DFT results

cubic cobalt disilicide in Fm-3m, freestanding 0.38-nm-thick (110)-oriented thin film, conduction along [1-10] at 300 K, 2 atomic planes thick | r2SCAN (remark: not checked against measurements) | ballistic conductance per width: 4.05 G₀/nm | ballistic conductance per cross-sectional area: 0.835 ×10¹⁵ S/m² | ratio to the bulk's ballistic conductance per area: 1.04 | ratio to the bulk's conductivity (at the same constant relaxation time): 0.688
NiAl in Pm-3m, free-standing 0.61 nm thick (110) film, 3 atomic layers, 300 K, current along [001] | PBEsol on rescaled r2SCAN geometries (remark: not checked against measurements) | ballistic conductance per width: 9.40 G₀/nm | ballistic conductance per cross-sectional area: 1.20 ×10¹⁵ S/m² | ratio to the bulk's ballistic conductance per area: 1.21 | ratio to the bulk's conductivity (at the same constant relaxation time): 0.961
hexagonal elemental ruthenium in P6_3/mmc, freestanding 0.7-nm-thick (10-10)-oriented thin film, 6-layer slab, Ru-terminated on both sides with an as-cut outer interlayer spacing of 0.78 Å, ordered H adlayer on the top surface at 8.7 atoms/nm², transport along [0001] at 300 K | r2SCAN (remark: not checked against measurements; magnetic here, unlike the bulk, perhaps spuriously; functionals differ widely on its moments) | ballistic conductance per width (Fermi level shifted by -0.2 eV): 10.4 G₀/nm | ballistic conductance per width (Fermi level shifted by -0.1 eV): 9.85 G₀/nm | ballistic conductance per width (Fermi level shifted by +0.1 eV): 8.98 G₀/nm | ballistic conductance per width (Fermi level shifted by +0.2 eV): 9.96 G₀/nm
hexagonal molybdenum monophosphide in P-6m2, freestanding 1.68-nm-thick (10-10)-oriented thin film, [1-210] transport at 300 K, 12 atomic planes, top and bottom surfaces differ, upper one terminated by P | r2SCAN (remark: not checked against measurements) | ballistic conductance per width: 11.2 G₀/nm | ballistic conductance per cross-sectional area: 0.518 ×10¹⁵ S/m² | ratio to the bulk's ballistic conductance per area: 0.863 | ratio to the bulk's conductivity (at the same constant relaxation time): 0.622
cubic copper in Fm-3m, freestanding 1.86-nm-thick (111)-oriented thin film, conduction along [1-21] at 300 K, 9 atomic planes thick | RPBE on rescaled r2SCAN geometries (remark: not checked against measurements) | ballistic conductance per width (Fermi level shifted by -0.2 eV): 25.3 G₀/nm | ballistic conductance per width (Fermi level shifted by -0.1 eV): 25.6 G₀/nm | ballistic conductance per width (Fermi level shifted by +0.1 eV): 26.0 G₀/nm | ballistic conductance per width (Fermi level shifted by +0.2 eV): 26.2 G₀/nm
cubic molybdenum in Im-3m, freestanding 0.73-nm-thick (111)-oriented thin film, 8 atomic planes, ordered array of 5.8 H adatoms per nm² on the upper surface, at 300 K, current flow in the [1-21] direction | RPBE on rescaled r2SCAN geometries (remark: not checked against measurements) | ballistic conductance per width: 5.00 G₀/nm | ballistic conductance per cross-sectional area: 0.529 ×10¹⁵ S/m² | ratio to the bulk's ballistic conductance per area: 0.437 | ratio to the bulk's conductivity (at the same constant relaxation time): 0.137 | ratio to the clean film's ballistic conductance (along the same crystal direction): 0.695
cubic iridium in Fm-3m, freestanding 0.19-nm-thick (100)-oriented thin film, conduction along [011] at 300 K, thickness of 1 atomic plane | r2SCAN (remark: not checked against measurements; the relaxation wasn't fully converged; magnetic here, unlike the bulk, perhaps spuriously; functionals differ widely on its moments) | ballistic conductance per width (Fermi level shifted by -0.2 eV): 6.71 G₀/nm | ballistic conductance per width (Fermi level shifted by -0.1 eV): 6.65 G₀/nm | ballistic conductance per width (Fermi level shifted by +0.1 eV): 6.47 G₀/nm | ballistic conductance per width (Fermi level shifted by +0.2 eV): 6.36 G₀/nm
cubic rhodium aluminide in Pm-3m, freestanding 1.05-nm-thick (110)-oriented thin film, 5 atomic planes, ordered array of 8 Cl adatoms per nm² on the upper surface, at 300 K, current flow in the [1-10] direction | r2SCAN (remark: not checked against measurements; the adsorbed atoms are so close that they probably repel and overlap) | ballistic conductance per width: 4.71 G₀/nm | ballistic conductance per cross-sectional area: 0.346 ×10¹⁵ S/m² | ratio to the bulk's ballistic conductance per area: 0.842 | ratio to the bulk's conductivity (at the same constant relaxation time): 0.565 | ratio to the clean film's ballistic conductance (along the same crystal direction): 0.894